{"formula": "4H-SiC/SiO2 heterostructure formed on the polar faces", "case": "added C atom (bonded to 1 C at 1.37 Å and 2 Si at 1.77 to 1.79 Å; 6.8 Å into the 4H-SiC from the interface at the Si face (0001) of 4H-SiC) at interstitial C (charge 0; spin moment 2 μB; 6.8 Å into the 4H-SiC from the interface at the Si face (0001) of 4H-SiC) in a stack", "xc": "HSE06", "remark": "one small model of the interface", "q_IAO(C) in the ground state [e]": -0.64}